crystal, system, method, remark, result
bare Ru(0001), "reaction Ru(acac)2(CO)2 → Ru(acac)(CO)2* + acac* (Ru(acac)2(CO)2 = bis(acetylacetonato)dicarbonylruthenium), 1.57 nm² cell", RPBE//r²SCAN+rVV10, not checked against measurements, "reaction energy (from the separated reactants to the adsorbed products, with the surface annealed) -0.01 eV"
bare Mo(110), "reaction [C5H7O2]* + MoO2Cl2 → Cl* + [C5H7O2]MoO2Cl* at a full inhibitor layer of acetylacetone (enol) (bound by Hacac → C5H7O2* + ½ H2; 3.3 per nm²), 1.54 nm² cell", r²SCAN+rVV10, not checked against measurements, reaction energy (from the separated reactants to the adsorbed products) -0.43 eV